Computed values

[r2SCAN+rVV10] anatase TiO₂(001) with a terminal hydroxyl coverage of 4.7 OH/nm², reaction O-H* + O-Ti(C5Me5)(OMe)2* → (O)2Ti(C5Me5)(OMe)* + MeOH (later ligand exchange; following O-H* + Ti(C5Me5)(OMe)3 → O-Ti(C5Me5)(OMe)2* + MeOH; the grafted Ti is bonded to one O of the surface), surface cell area 1.28 nm²: qB(reacting H, TS) = 0.65 e, qB(reacting Ti, TS) = 2.12 e